DFT results

[LDA] orthorhombic BaSiO3, sulfur substitutional on oxygen (site 2 of 3), 1 in every 24 substituted (remark: doubtful: it includes the strain energy of another functional's geometry): substitutional energy = 3.36 eV
[r2SCAN] Si2CN4 in Pc, palladium substitutional on silicon, 1 in every 8 substituted: substitutional energy = 7.80 eV